DFT results

compound & space group & functional & result \\
\hline
O$_{3}$Pb$_{2}$ & #148 & r2SCAN & K/μ 1.79; longitudinal elastic wave velocity (v$_{l}$) 2.65 km s⁻¹; v$_{t}$ 1.50 km s⁻¹; Debye-averaged speed of sound 1.67 km s⁻¹; θ$_{D}$ 190 K; theoretical minimum κ$_{L}$ 0.46 W m-1 K-1 \\
In$_{2}$MgNi & #63 & r2SCAN & density of states at the Fermi level 0.34 per eV per atom \\
ZnTiTeO6 & No. 163 & r2SCAN & m$_{e}$* in the ab plane 0.79 m₀; m$_{e}$* along c 4.9 m₀ \\
NiRh6Pd & C2/m & r2SCAN & NN Rh–Rh separation 2.61 Å; closest Ni–Rh contact distance 2.63 Å; closest Rh–Pd contact distance 2.69 Å \\